MgZn7Se8 (F-43m), Ir_Zn defect, ordered alloy, Wyckoff position 4b, coordinated by 4 Se at an average distance of 2.47 Å
functional: DFT (r2SCAN)
Ir–Se nearest-neighbour bond length for charge -1: 2.47 angstrom
distance of the Ir atom from the lattice site, charge -1: 0.24 angstrom